Hf3ZrC4 (space group Pm-3m)
functional: r²SCAN+SOC
density of electronic states g(E) within roughly 0.4 eV on either side of the Fermi level: 0.122 states/eV per atom

PdAu3Cu3Sn5 (space group Cm), neutral Sn vacancy (site 1 of 5), 36-atom cell
functional: DFT-LDA
remark: doubtful: a label or description may not fit the structure that was computed
density of electronic states g(E) within roughly 0.4 eV on either side of the Fermi level: 0.414 states/eV per atom

InZr₄SiC₂ (space group P6̄m2, No. 187), neutral Zr vacancy (V_Zr) (site 2 of 2), 32-atom supercell
functional: r²SCAN+SOC
density of electronic states g(E) within roughly 0.4 eV on either side of the Fermi level: 0.400 states/eV per atom

Pd₂LaMg₂ (space group I4/mmm, No. 139), Sc-for-La substitution (Sc_La), 1 of 5 replaced
functional: DFT (PBEsol)
density of electronic states g(E) within roughly 0.4 eV on either side of the Fermi level: 0.530 states/eV per atom

Cu4Al7NiO16 (space group P2/m), far pair
functional: DFT (PBEsol)
density of electronic states g(E) within roughly 0.4 eV on either side of the Fermi level: 0.486 states/eV per atom
spin polarization near the Fermi level: -60.89 %
total spin magnetic moment of the cell: 5.997 Bohr magnetons
highest spin moment of any atom: 0.548 Bohr magnetons

Pd₉ZrCa₂ (space group P4/mmm, No. 123)
functional: DFT (PBEsol)
density of electronic states g(E) within roughly 0.4 eV on either side of the Fermi level: 0.689 states/eV per atom

Ga2Al4N3As3 (space group P3m1), Si substituting for As (next to 1 Al and 3 Ga), 1 in 9
functional: r2SCAN meta-GGA
density of electronic states g(E) within roughly 0.4 eV on either side of the Fermi level: 0.093 states/eV per atom

V₂Ti₃ZrSi₆ (space group Pm, No. 6), neutral antisite Zr on the Ti sublattice (Zr_Ti) (next to 8 Si, 2 Ti and 2 Zr), 24-atom supercell
functional: DFT (PBEsol)
density of electronic states g(E) within roughly 0.4 eV on either side of the Fermi level: 0.627 states/eV per atom